Simulation summary

r²SCAN predicts that CsAlW2O8 [P-3m1] has a volumetric mass density of 4.95 g/cc, a decomposition energy (negative if stable) of 23 meV atom⁻¹ and a cohesive energy of the solid of 6.14 eV atom⁻¹.

r²SCAN predicts that CdZn2O3 [Cc] has a modulus of rigidity (G) of 30 GPa and a modulus of elasticity of 84 GPa.

r²SCAN predicts that the LaTiN2 (103) surface [P4/nmm] has a vacuum work function of 2.95 eV.

HSE predicts that ZrSn2O6 [P-31m] has a calculated lowest direct bandgap of 5.02 eV and a calculated band gap with SOC of 5.02 eV.

r²SCAN predicts that Ni2Pt7 [I4/mmm] has a modulus of rigidity (G) of 88 GPa and a modulus of elasticity of 237 GPa.

DD-r²SCANH with spin-orbit coupling gives CuAlSi2N4 [I-4] a bandgap difference (lowest direct − fundamental, DD-r2SCANH) of 0.60 eV.

r²SCAN predicts that the CuAl2VN4 (101) surface [I-42m] has a surface energy σ of 1.94 J/m².

r²SCAN gives PtSnTe [P213] a formation enthalpy of -0.55 eV atom⁻¹.

r²SCAN gives the (-111) surface of Hf32O15N32 [P1] a surface energy σ of 1.48 J/m².

r²SCAN+rVV10 gives Tl2Ta3HS6 [P63/mcm] a modulus of rigidity (G) of 30 GPa and a modulus of elasticity of 77 GPa.

the study of adsorption in HSE06 (starting from r²SCAN's structures) predicts that the CaCu3Al2 (110) surface [Cmmm] has an E_ads of NH (HSE06) of -0.73 eV, an E_ads of NH2 (HSE06) of -0.78 eV and an adsorption energy of NH relative to that of NH2 at the HSE06 level of 0.05 eV.

r²SCAN+rVV10 gives Hf3Zr3O10Se2 [Pc] a formation enthalpy of -3.43 eV atom⁻¹.

r²SCAN predicts that BiAlWO6 [P3] has a compression modulus of 91 GPa.

HSE gives TaMoTe3I [Pmna] a calculated lowest direct bandgap of 1.23 eV.

HSE gives Mg3Zn12AlOF31 [Cm] a calculated band-gap energy of 4.88 eV.

r²SCAN gives InNb6O5(BO3)2 [P-3m1] a net magnetic moment μ of 0.00 μ_B/atom.